Calculated properties

When tetragonal SnCd3Se4 (space group I-42m) is calculated with DFT-HSE06, the formation energy is -0.57 eV/atom. When a neutral Ni-on-Ti antisite in Ti2Ni3Cu3 (space group R32) (32-atom cell) is calculated with DFT-r2SCAN, the density of states within about 0.4 eV of the Fermi level is 0.568 states/eV per atom.